DFT results

a-InGaZnO₄, O atom (bonded to 1 In and 2 Ga; 2.72 Å from the defect) at an O vacancy holding two H (charge +2; as one H on metal and a hydroxyl; the missing O was bonded to 2 In, 1 Ga and 1 Zn; nearest metals Ga at 2.0 Å, In at 2.2 Å, Zn at 2.5 Å, In at 2.5 Å and Zn at 3.2 Å) | LAK on r²SCAN geometries (remark: such values missed their lab check; a learned potential made the glass) | quadrupole coupling C_Q of ¹⁷O 4.87 MHz
amorphous HfO₂ with 6.7 OH/nm², bis(cyclopentadienyl)dimethylhafnium adsorbed on a full inhibitor layer of (dimethylamino)trimethylsilane (bound by SiMe3(NMe2) + H* → SiC3H9* + C2H7N; 2.5 per nm²), 1.19 nm² periodic slab model | HSE06-D3(BJ)//r²SCAN+rVV10 (remark: not checked against measurements; one patch of a glass that a learned potential made) | molecular adsorption energy (negative if bound) -0.87 eV
bare C54-TiSi2(001), surface Ti atom (bonded to 7 Si, and to O and C of the adsorbate; level with the adsorbate-free surface's top heavy atom; one of 2 alike) beside intact adsorbed W(CO)6, coverage 0.64 per nm² | RPBE ΔSCF on r²SCAN+rVV10 geometries (remark: its lab check passed, but had no case like this; the thin slab distorts; the surface is metastable, as it has a lower form; at best metastable, as a reacted form is lower) | core-level Ti 2p3/2 binding-energy shift (relative to the substrate's own line) 0.63 eV
AlN(0001), with NH2 on three in four of the top Al atoms and NH3 on the rest, reaction N-H* + MoOF4 → N-MoF4(OH)*, 1.00 nm² cell | HSE06-D3(BJ)//r²SCAN+rVV10 (remark: r2SCAN+rVV10 missed its lab check on barriers; a lower path may exist; other bonds change too; the polar slab has an unscreened field) | transition-state energy (relative to the separated reactants) -0.40 eV